Computed values

crystal & space group & method & remark & bulk modulus [GPa] \\
\hline
Cr5Co & Cmmm & DFT (PBEsol) & doubtful & 244 \\